Relaxed structures from a DFT study of these cases:
- a 2-atom Mg cluster on bare rutile TiO2(110)
- a single Mg adatom on bare rutile TiO2(110)
- a 3-atom Mg cluster on bare rutile TiO2(110)
- a 4-atom Mg cluster on bare rutile TiO2(110)
- a 5-atom Mg cluster on bare rutile TiO2(110)
- a 6-atom Mg cluster on bare rutile TiO2(110)

They can include metastable forms and reference structures, such as a clean host or a free molecule. Learned potentials proposed many of the starting structures, and made any amorphous part.

A slab (H12Mg6O78Ti36, net moment 4.3 μB), relaxed in rev-vdW-DF2 with the first 54 atoms held:
132
Lattice="10.9719 0 0 3.3121 10.4601 0 0 0 28.6" pbc="T T F"
H 0.693 0.504 2
H 3.074 2.247 2
H 5.455 3.991 2
H 7.836 5.734 2
H 10.216 7.477 2
H 12.597 9.221 2
H 6.2 1.511 2.433
O 2.484 1.582 2.391
O 4.865 3.325 2.391
H 8.581 3.255 2.433
H 10.962 4.998 2.433
O 7.245 5.068 2.391
H 2.371 6.741 2.433
O 9.626 6.812 2.391
H 4.751 8.485 2.433
O 12.007 8.555 2.391
H 7.132 10.228 2.433
O 3.415 10.298 2.391
O 6.676 0.872 3.001
O 9.057 2.615 3.001
O 11.438 4.358 3.001
O 2.846 6.102 3.001
O 5.227 7.845 3.001
O 7.608 9.588 3.001
Ti 0 0 4.27
Ti 5.486 0 4.27
O 9.032 0.152 4.27
O 4.321 1.591 4.27
Ti 2.381 1.743 4.27
Ti 7.867 1.743 4.27
O 11.413 1.895 4.27
O 6.701 3.335 4.27
Ti 4.761 3.487 4.27
Ti 10.247 3.487 4.27
O 2.821 3.639 4.27
O 9.082 5.078 4.27
Ti 1.656 5.23 4.27
Ti 7.142 5.23 4.27
O 5.202 5.382 4.27
O 11.463 6.822 4.27
Ti 4.037 6.973 4.27
Ti 9.523 6.973 4.27
O 7.583 7.125 4.27
O 2.871 8.565 4.27
Ti 6.417 8.717 4.27
Ti 11.903 8.717 4.27
O 9.964 8.869 4.27
O 5.252 10.308 4.27
O 6.676 0.872 5.538
O 9.057 2.615 5.538
O 11.438 4.358 5.538
O 2.846 6.102 5.538
O 5.227 7.845 5.538
O 7.608 9.588 5.538
O 0.019 0.003 6.31
O 2.411 1.761 6.332
O 4.763 3.482 6.341
O 7.16 5.238 6.341
O 9.512 6.96 6.333
O 11.91 8.711 6.31
Ti 1.213 0.882 7.474
Ti 6.692 0.871 7.542
Ti 3.59 2.62 7.533
Ti 9.061 2.606 7.543
Ti 5.961 4.362 7.496
Ti 8.338 6.097 7.533
Ti 10.713 7.838 7.473
Ti 13.114 9.578 7.462
O 8.636 0.702 7.571
O 4.738 1.033 7.611
O 11.021 2.457 7.607
O 7.117 2.777 7.576
O 2.417 4.193 7.626
Ti 11.442 4.367 7.568
O 9.498 4.519 7.611
O 4.799 5.942 7.599
Ti 2.848 6.093 7.563
O 11.883 6.263 7.571
O 7.186 7.685 7.627
Ti 5.243 7.847 7.563
O 3.291 8.002 7.591
O 9.555 9.419 7.607
Ti 7.606 9.592 7.567
O 5.667 9.746 7.571
O 2.396 1.696 8.915
O 4.779 3.517 8.929
O 7.12 5.23 8.929
O 9.575 6.953 8.915
O 11.932 8.69 8.859
O 3.341 10.434 8.86
O 6.699 0.91 9.604
O 9.024 2.611 9.603
O 11.44 4.437 9.694
O 2.83 6.114 9.685
O 5.23 7.872 9.686
O 7.542 9.617 9.694
Ti 0.021 0.059 10.638
Ti 11.851 8.723 10.637
Ti 2.412 1.67 10.71
Ti 4.772 3.529 10.728
Ti 7.11 5.24 10.728
Ti 9.595 6.929 10.71
Ti 3.981 7.059 10.729
Ti 5.456 0.116 10.768
Ti 10.157 3.557 10.769
O 9.06 0.125 11.048
Ti 7.805 1.839 10.995
O 4.358 1.633 11.126
O 11.448 1.925 11.094
O 2.842 3.582 11.142
O 9.042 5.062 11.126
O 7.642 7.096 11.142
O 9.934 8.852 11.093
O 6.685 3.368 11.184
Ti 1.638 5.067 11.193
Ti 6.588 8.691 11.193
O 5.179 5.426 11.317
O 2.849 8.604 11.255
O 11.497 6.87 11.359
O 5.207 10.298 11.359
O 6.849 0.728 12.304
O 9.152 2.414 12.305
O 11.433 4.21 12.326
O 7.761 9.556 12.326
O 2.845 6.111 12.412
O 5.23 7.858 12.413
Mg 8.83 0.438 13.063
Mg 11.029 2.382 13.057
Mg 12.536 7.453 13.091
Mg 9.625 9.39 13.056
Mg 4.344 9.488 13.096
Mg 4.678 6.11 13.218

A slab (H12Mg6O78Ti36, net moment 4 μB), relaxed in PBEsol with the first 54 atoms held:
132
Lattice="10.9719 0 0 3.3121 10.4601 0 0 0 28.6" pbc="T T F"
H 0.693 0.504 2
H 3.074 2.247 2
H 5.455 3.991 2
H 7.836 5.734 2
H 10.216 7.477 2
H 12.597 9.221 2
H 6.2 1.511 2.433
O 2.484 1.582 2.391
O 4.865 3.325 2.391
H 8.581 3.255 2.433
H 10.962 4.998 2.433
O 7.245 5.068 2.391
H 2.371 6.741 2.433
O 9.626 6.812 2.391
H 4.751 8.485 2.433
O 12.007 8.555 2.391
H 7.132 10.228 2.433
O 3.415 10.298 2.391
O 6.676 0.872 3.001
O 9.057 2.615 3.001
O 11.438 4.358 3.001
O 2.846 6.102 3.001
O 5.227 7.845 3.001
O 7.608 9.588 3.001
Ti 0 0 4.27
Ti 5.486 0 4.27
O 9.032 0.152 4.27
O 4.321 1.591 4.27
Ti 2.381 1.743 4.27
Ti 7.867 1.743 4.27
O 11.413 1.895 4.27
O 6.701 3.335 4.27
Ti 4.761 3.487 4.27
Ti 10.247 3.487 4.27
O 2.821 3.639 4.27
O 9.082 5.078 4.27
Ti 1.656 5.23 4.27
Ti 7.142 5.23 4.27
O 5.202 5.382 4.27
O 11.463 6.822 4.27
Ti 4.037 6.973 4.27
Ti 9.523 6.973 4.27
O 7.583 7.125 4.27
O 2.871 8.565 4.27
Ti 6.417 8.717 4.27
Ti 11.903 8.717 4.27
O 9.964 8.869 4.27
O 5.252 10.308 4.27
O 6.676 0.872 5.538
O 9.057 2.615 5.538
O 11.438 4.358 5.538
O 2.846 6.102 5.538
O 5.227 7.845 5.538
O 7.608 9.588 5.538
O 2.386 1.708 6.319
O 4.795 3.472 6.304
O 7.171 5.21 6.314
O 9.56 6.951 6.319
O 11.926 8.691 6.318
O 3.354 10.451 6.325
Ti 3.583 2.6 7.441
Ti 6.688 0.848 7.529
Ti 1.212 0.861 7.516
Ti 9.074 2.608 7.498
O 2.425 4.186 7.542
Ti 11.461 4.343 7.542
Ti 5.975 4.35 7.467
Ti 8.357 6.096 7.469
Ti 5.245 7.827 7.496
Ti 10.74 7.834 7.488
O 9.572 9.408 7.545
Ti 13.119 9.578 7.462
O 8.645 0.7 7.554
O 4.744 1.019 7.568
O 11.023 2.446 7.577
O 7.131 2.765 7.592
O 9.517 4.506 7.596
O 4.806 5.926 7.554
Ti 2.857 6.084 7.552
O 11.889 6.243 7.609
O 7.192 7.673 7.551
O 3.297 7.984 7.582
Ti 7.634 9.58 7.561
O 5.682 9.739 7.618
O 4.754 3.493 8.819
O 2.399 1.802 8.883
O 7.148 5.239 8.878
O 9.52 6.965 8.863
O 11.932 8.709 8.868
O 3.317 10.439 8.869
O 6.689 0.788 9.564
O 9.121 2.582 9.588
O 5.249 7.775 9.57
O 7.675 9.567 9.619
O 11.519 4.315 9.711
O 2.87 6.029 9.668
Ti 4.817 3.353 10.585
Ti 9.523 6.984 10.643
Ti 7.885 1.568 10.67
Ti 2.436 1.793 10.68
Ti 7.157 5.242 10.663
Ti 11.957 8.707 10.657
Ti 6.356 8.827 10.703
Ti 3.334 10.38 10.656
Ti 4.026 6.89 10.787
Ti 10.299 3.271 10.894
O 9.094 0.122 11.042
O 4.338 1.534 11.017
O 6.728 3.291 11.017
O 5.29 10.357 10.97
O 11.455 1.819 11.114
O 9.081 5.128 11.128
Ti 12.455 5.203 11.081
O 11.474 6.829 11.059
O 7.608 7.121 11.136
O 2.91 8.531 11.068
O 10.029 8.82 11.071
Ti 8.811 10.376 11.149
O 5.202 5.253 11.194
O 2.944 3.624 11.354
O 6.744 0.932 12.146
O 9.009 2.747 12.231
O 5.314 7.887 12.181
O 7.617 9.479 12.207
O 11.296 4.402 12.288
O 2.978 6.187 12.373
Mg 3.912 4.544 12.892
Mg 7.057 2.696 12.982
Mg 7.149 7.731 13.04
Mg 9.392 4.579 13.05
Mg 4.21 7.214 13.609
Mg 6.433 5.204 14.441

A slab (H12Mg6O78Ti36, net moment 4.2 μB), relaxed in rev-vdW-DF2 with the first 54 atoms held:
132
Lattice="10.9719 0 0 3.3121 10.4601 0 0 0 28.6" pbc="T T F"
H 0.693 0.504 2
H 3.074 2.247 2
H 5.455 3.991 2
H 7.836 5.734 2
H 10.216 7.477 2
H 12.597 9.221 2
H 6.2 1.511 2.433
O 2.484 1.582 2.391
O 4.865 3.325 2.391
H 8.581 3.255 2.433
H 10.962 4.998 2.433
O 7.245 5.068 2.391
H 2.371 6.741 2.433
O 9.626 6.812 2.391
H 4.751 8.485 2.433
O 12.007 8.555 2.391
H 7.132 10.228 2.433
O 3.415 10.298 2.391
O 6.676 0.872 3.001
O 9.057 2.615 3.001
O 11.438 4.358 3.001
O 2.846 6.102 3.001
O 5.227 7.845 3.001
O 7.608 9.588 3.001
Ti 0 0 4.27
Ti 5.486 0 4.27
O 9.032 0.152 4.27
O 4.321 1.591 4.27
Ti 2.381 1.743 4.27
Ti 7.867 1.743 4.27
O 11.413 1.895 4.27
O 6.701 3.335 4.27
Ti 4.761 3.487 4.27
Ti 10.247 3.487 4.27
O 2.821 3.639 4.27
O 9.082 5.078 4.27
Ti 1.656 5.23 4.27
Ti 7.142 5.23 4.27
O 5.202 5.382 4.27
O 11.463 6.822 4.27
Ti 4.037 6.973 4.27
Ti 9.523 6.973 4.27
O 7.583 7.125 4.27
O 2.871 8.565 4.27
Ti 6.417 8.717 4.27
Ti 11.903 8.717 4.27
O 9.964 8.869 4.27
O 5.252 10.308 4.27
O 6.676 0.872 5.538
O 9.057 2.615 5.538
O 11.438 4.358 5.538
O 2.846 6.102 5.538
O 5.227 7.845 5.538
O 7.608 9.588 5.538
O 2.387 1.708 6.331
O 4.794 3.469 6.315
O 7.173 5.208 6.324
O 9.561 6.95 6.33
O 11.928 8.689 6.33
O 3.353 10.449 6.337
Ti 1.212 0.86 7.539
Ti 3.583 2.598 7.466
Ti 9.074 2.607 7.514
Ti 5.976 4.349 7.486
Ti 8.359 6.094 7.492
Ti 5.245 7.827 7.511
Ti 10.742 7.832 7.511
Ti 13.12 9.577 7.487
O 8.646 0.699 7.575
Ti 6.688 0.847 7.551
O 4.742 1.018 7.596
O 11.021 2.443 7.598
O 7.13 2.765 7.612
O 2.426 4.184 7.563
Ti 11.462 4.342 7.57
O 9.516 4.506 7.621
O 4.81 5.925 7.57
Ti 2.859 6.082 7.584
O 11.888 6.243 7.636
O 7.193 7.67 7.57
O 3.298 7.985 7.607
O 9.574 9.407 7.567
Ti 7.635 9.577 7.595
O 5.682 9.738 7.641
O 2.395 1.801 8.919
O 4.757 3.496 8.853
O 7.149 5.237 8.912
O 9.518 6.963 8.899
O 11.932 8.71 8.904
O 3.318 10.441 8.906
O 6.694 0.794 9.601
O 9.115 2.585 9.631
O 5.252 7.768 9.607
O 2.881 6.024 9.701
O 7.674 9.55 9.664
O 11.518 4.312 9.759
Ti 4.814 3.361 10.627
Ti 7.874 1.573 10.722
Ti 2.435 1.789 10.726
Ti 7.162 5.238 10.706
Ti 9.521 6.98 10.688
Ti 11.959 8.707 10.703
Ti 3.335 10.382 10.704
Ti 4.031 6.879 10.841
Ti 6.356 8.806 10.754
Ti 10.286 3.277 10.947
O 5.293 10.348 11.021
O 9.09 0.125 11.099
O 4.343 1.533 11.06
O 6.728 3.287 11.086
Ti 12.461 5.197 11.145
O 11.476 6.827 11.108
O 2.913 8.527 11.123
O 10.026 8.821 11.12
O 11.453 1.822 11.169
O 9.09 5.121 11.196
O 7.607 7.12 11.209
Ti 8.805 10.372 11.221
O 5.205 5.255 11.253
O 2.946 3.623 11.416
O 6.742 0.926 12.221
O 9.015 2.751 12.312
O 5.31 7.877 12.252
O 7.617 9.487 12.292
O 11.313 4.403 12.367
O 2.971 6.177 12.434
Mg 3.897 4.529 12.985
Mg 7.068 2.685 13.071
Mg 9.416 4.583 13.138
Mg 7.144 7.739 13.128
Mg 4.165 7.247 13.682
Mg 6.429 5.204 14.525
